When CH₃C(C)C(C)CH₂(ads) → CH₂C(C)C(C)CH₂(ads) + H(ads) on Ru(0001) at an O precoverage of 3.9 nm⁻² (1.02 nm² cell) is calculated with optB88-vdW//rev-vdW-DF2 (remark: not checked against measurements; the layer rearranges into a higher form than its reference, and a lower one may exist), the surface reaction energy ΔE, each adsorbate in its own cell is 0.36 eV.
We ran HSE06 on r2SCAN+rVV10 geometries on the tetragonal (P42/nmc) phase of ZrO₂ doped with Sm on 12.5% of cation sites, with 3.12% of the O sites vacant for charge compensation (stress-free, one quasi-random Zr28Sm4O62 cell) (remark: not checked against measurements; 4f levels left out) and found that its computed band gap (counting any defect levels) is 5.56 eV.
When a vacant N site (Va(N)) in wurtzite AlN (P6₃mc, hexagonal) (charge 0, spin 1/2, about Cs symmetry, nucleus: N with 4 Al at 1.88 to 1.90 Å, 3.59 Å from the atom with the most spin, mean of 2 alike) is calculated with r2SCAN on HSE06 geometries, the CQ(¹⁴N) is 0.20 MHz and the Voronoi atomic spin population ρ is 0.024 electrons.
When a near-interface H_i at the GaN(0001)/Al₂O₃ interface (3.7 Å into the amorphous Al2O3 from interface 1, the Ga face, (0001), of GaN against Al2O3, bonded to 1 O at charge +1, bonded to 1 Al at charge -1) is calculated with HSE06 (remark: one site in one model; this method missed its lab check), the a_iso (1H, atom with the most spin, q = 0) is 815.4 MHz.
When KAg2 (P63/mmc) (r2SCAN structure) is calculated with r²SCAN, the Sharvin conductance per unit area through the (0001) plane is 0.301 ×10¹⁵ S/m², the Sharvin conductance per unit area through the (10-10) plane is 0.346 ×10¹⁵ S/m², the Sharvin conductance per unit area through the (11-20) plane is 0.358 ×10¹⁵ S/m² and the Sharvin conductance per unit area through the (10-11) plane is 0.384 ×10¹⁵ S/m².
We ran PBEsol on monoclinic P21/c ZrO₂ with 12.5% cation-site Fe doping and 3.12% of O sites vacant for charge compensation (stress-free, one quasi-random Zr28Fe4O62 cell) (remark: not checked against measurements) and found that its energy referenced to the polar Pca21 structure is -40.3 meV per formula unit.
We ran CCSD(T)//ωB97X-D3(BJ) on the gas-phase dissociative electron attachment e⁻ + iPr → CH3CH⁻ + CH3 (parent molecule: isopropyl radical) (remark: not checked against measurements) and found that its thermochemical reaction threshold ΔE(0 K) is 3.80 eV.
We ran r2SCAN+rVV10 on the etch step (*Si)2SiF2 → the surface without it + SiF2(g) (SiF2 leaving; once the site has reacted with 1 HF) on (111) surface of silicon with one H atop every top-layer Si atom (1.15 nm² cell) (remark: this method missed its lab check on desorption) and found that its E_rxn to the isolated products is 3.26 eV.
When Ar at an interstitial site (Arᵢ) in ordered Hf₀.₅Zr₀.₅O₂ (Pc, monoclinic) (an ordered alloy, in the lowest form on its migration path) is calculated with r²SCAN (remark: depends on the cell's size; a rival form or path lies close; not checked against measurements), the lowest principal value of the force dipole tensor at defect charge q = 0 (positive when it dilates the crystal) is 17.1 eV, the intermediate principal elastic dipole component, charge 0 (sign convention: positive = expansive) is 24.1 eV and the largest principal value of the elastic dipole tensor in charge state 0 (positive for lattice expansion) is 34.4 eV.
When a-InGaZnO₄:H_i (168-atom sample no. 3) is calculated with DD-PBE0 (remark: a learned potential made the glass; the activation energy is too high, to judge by measurements), the minimax barrier for long-range diffusion starting at the lowest-energy site, charge state +1 is 1.71 eV.
When the gas-phase reaction SiCl3(NEt2) → SiCl2(NEt2) + Cl is calculated with a collision-limit estimate on ωB97M-V//PBE0-D3(BJ) (remark: not checked against measurements), the log10 of an upper bound on the high-pressure rate constant in s⁻¹ at 200 °C is -34.5, the log10 of an upper bound on the high-pressure rate constant in s⁻¹ at 300 °C is -25.5 and the log10 of an upper bound on the high-pressure rate constant in s⁻¹ at 400 °C is -19.1.
When substitutional S (S(C)) in cubic diamond (C) (charge 0, atom: S with 4 C at 1.71 to 1.74 Å, part of the defect) is calculated with HSE06 ΔSCF on r2SCAN geometries (remark: such values missed their lab check, which had only other elements), the S 2p BE shift referenced to the sulfur-on-carbon defect with charge +2 is -5.30 eV.
When the gas-phase dissociative electron attachment e⁻ + MoEtCl → MoCl⁻ + C2H5 is calculated with ωB97M-V//ωB97X-D3(BJ) (remark: not checked against measurements; a ground state's spin is unsure), the thermochemical reaction threshold ΔE(0 K) is 1.34 eV.
We ran LAK + Boltzmann transport with a constant mean free path on PtHg₄ (Im-3m, cubic) (r2SCAN structure) (remark: the same calculation in r2SCAN missed its lab check) and found that its 295 K Hall concentration (unsigned, from the mean Hall coefficient) is 0.418 ×10²² cm⁻³ and its Hall-effect mobility at 295 K per nm of carrier mean free path is 4.54 cm²/Vs.
When the gas-phase ion-pair formation e⁻ + TeO2Br2 → TeOBr2⁺ + O⁻ + e⁻ is calculated with PBE0-D3(BJ)//ωB97X-D3(BJ) (remark: not checked against measurements), the thermochemical reaction threshold ΔE(0 K) is 10.45 eV.
When the reaction O(surface) + 2 HCl(g) → 2 Cl(surface) + H2O(g) on initially bare bixbyite Y2O3(111), after replacing 6.2 O per nm² by 2 Cl each (1.94 nm² cell) is calculated with RPBE//r2SCAN+rVV10 (remark: not checked against measurements; a rebuilt layer, which a real surface needn't reach), the mean reaction energy between zero coverage and this coverage is -1.46 eV and the mean reaction energy between 4.6 nm⁻² and this coverage is -0.76 eV.
When the gas-phase reaction GaCl2(OtBu) → GaCl(OtBu) + Cl is calculated with a collision-limit estimate on ωB97M(2)//PBE0-D3(BJ) (remark: not checked against measurements), the log10 of an upper bound on the high-pressure rate constant in s⁻¹ at 200 °C is -28.2, the log10 of an upper bound on the high-pressure rate constant in s⁻¹ at 300 °C is -20.3 and the log10 of an upper bound on the high-pressure rate constant in s⁻¹ at 400 °C is -14.7.
We ran r2SCAN + T-matrix and Boltzmann transport on P on Si's site in β-Si3N4 (P63/m) (charge -1, P relaxed off the site, like an interstitial beside a vacancy, no free-carrier scattering, 1e20 defects/cm³, averaged over directions) (remark: this method missed its lab check on dopants that give free carriers; the defect's scattering is probably a little low; this method makes the pure crystal's conductivity far too high) and found that its κ_lat at 300 K with boundary scattering (L = 20 nm) is 18.1 W/(m K), its κ_lat at 300 K with boundary scattering (L = 100 nm) is 37.1 W/(m K) and its κ_lat at 300 K with boundary scattering (L = 1000 nm) is 72.6 W/(m K).
When SiBrI2 adsorbed on Si-terminated tetragonal WSi2(112) is calculated with optB88-vdW//rev-vdW-DF2 (remark: the same calculation in rev-vdW-DF2 missed its lab check), the energy of formation from HBr(g), SiH₄(g), HI(g) and H₂(g) is -3.65 eV.
We ran r2SCAN+rVV10//rev-vdW-DF2 on the elementary step Ti(HBr)(NH)* → Ti(NH)* + HBr* on TiN(100) with mixed N/Ti termination (remark: the same calculation in rev-vdW-DF2 missed its lab check; freeing the products takes more than this barrier; a reactant or product has no intact minimum) and found that its activation barrier relative to the adsorbed reactant is 0.43 eV.
We ran binary-encounter-Bethe (BEB) theory on Hartree-Fock orbitals with an ωB97M-V threshold on gaseous Al(GeH3)Cl2 (name: dichloro(germyl)aluminium) (remark: not checked against measurements) and found that its total ionization cross section at an incident electron energy of 12 eV is 0.296 Å², its total ionization cross section at an incident electron energy of 15 eV is 1.89 Å², its total ionization cross section at an incident electron energy of 20 eV is 5.43 Å², its total ionization cross section at an incident electron energy of 30 eV is 9.88 Å², its total ionization cross section at an incident electron energy of 50 eV is 12.9 Å² and its total ionization cross section at an incident electron energy of 70 eV is 13.2 Å².
When SiC on Al-terminated Al₃Ta(110) is calculated with RPBE//rev-vdW-DF2 (remark: the same calculation in rev-vdW-DF2 missed its lab check), the formation energy relative to CH₄(g), SiH₄(g) and H₂(g) is 2.19 eV.
When an O atom (bonded to 2 In and 2 Zn at 2.00 to 2.17 Å) in amorphous In-Zn oxide (In:Zn = 5:1) (defect-free, quenched sample 2) is calculated with HSE06 on r2SCAN geometries (remark: such values missed their lab check; a learned potential made the glass), the ¹⁷O quadrupole coupling constant (C_Q) is -2.04 MHz.
When polar orthorhombic HfO₂ (space group 29) with cation-site Al at 6.25% and compensating O vacancies on 1.56% of the O sublattice ((111) film at -2% biaxial strain, one quasi-random Hf30Al2O63 cell, uniform polarization reversal with the polar and spacer layers swapping roles) is calculated with LDA (remark: not checked against measurements; the polar phase is strongly distorted; the saddle didn't fully converge), the barrier height for polarization switching is 31.3 meV per formula unit.
When rutile-type TiO₂ with 2 substitutional Ga on the Ti sublattice and 2 interstitial Li per 8-formula-unit cell (lowest arrangement found, stress-free, space group C2, the ideal rutile cell's axes a ≤ b, single domain at 0 K and fixed strain) is calculated with r2SCAN+rVV10 with PBEsol's Born charges and ε∞ (remark: this method missed its lab check; functionals give different forms of the rutile cell; undoped rutile TiO2 comes out much too soft), the lowest principal static dielectric constant is 13.1, the intermediate principal static dielectric constant is 37.4 and the largest eigenvalue of the static dielectric tensor is 51.2.
We ran ωB97M(2)//PBE0-D3(BJ) on the gas-phase reaction Hf(NMe2)3(OEt) → HfH(NMe2)3 + MeCHO (remark: not checked against measurements) and found that its ΔH(298 K) of reaction is 228.2 kJ mol⁻¹.
We ran ωB97M-V//ωB97X-D3(BJ) on the gas-phase dissociation Hf(OMe)4(AsH3)⁺ (rearranged) → Hf(OMe)4⁺ + AsH3 (remark: not checked against measurements) and found that its E_diss at 0 K is 1.91 eV.
When C₂H₆(ads) → C₂H₅(ads) + H(ads) on RhAl(110) with mixed Al/Rh termination is calculated with optB88-vdW//rev-vdW-DF2 (remark: not checked against measurements), the surface reaction energy ΔE, each adsorbate in its own cell is 0.40 eV.
We ran r2SCAN ΔSCF on r2SCAN+rVV10 geometries on a C atom (bonded to 3 H and In; one of 3 alike) of intact adsorbed InMe3 on silylated SiO₂ (α-cristobalite, (101) face) with 2.4 –OSi(CH₃)₃ and 2.4 residual OH per nm² (coverage 0.61 per nm²) (remark: its lab check passed, but had no case like this; one of several forms of this termination) and found that its binding energy Eb of the carbon 1s level with respect to the vacuum level of the surface without adsorbates (calibrated to one measured line) is 287.91 eV.
We ran ωB97M-V//PBE0-D3(BJ) on the gas-phase reaction TiEt(NMe2)3 → TiEt(NMe2)2 + NMe2 (remark: not checked against measurements; unsure, as CCSD(T) disagrees) and found that its bond dissociation enthalpy at 298 K is 330.9 kJ mol⁻¹, its Gibbs free energy change of the reaction at 298 K and 1 bar is 270 kJ mol⁻¹, its Gibbs free energy change of the reaction at 500 K and 1 bar is 229 kJ mol⁻¹ and its Gibbs free energy change of the reaction at 700 K and 1 bar is 188 kJ mol⁻¹.
When N at an interstitial site (Nᵢ) in Pd₂Si (P-62m, hexagonal) (under 1 bar of N2, if no compound forms) is calculated with r²SCAN (remark: not checked against measurements), the log10 of the nitrogen solubility (atoms per host atom) at 100 °C is -30.7, the log10 of the nitrogen solubility (atoms per host atom) at 400 °C is -19.0 and the log10 of the nitrogen solubility (atoms per host atom) at 800 °C is -13.5.
We ran r²SCAN on a defect pair of O at an interstitial site and a C interstitial (Oᵢ–Cᵢ) in 4H-SiC (P6₃mc, hexagonal) (4H polytype, charge +1, Cs symmetry) and found that its average distance between the defect C atom and 2 neighboring C atoms is 1.456 Å, its O–C bond length at the defect is 1.470 Å and its net spin magnetic moment is 1 Bohr magnetons.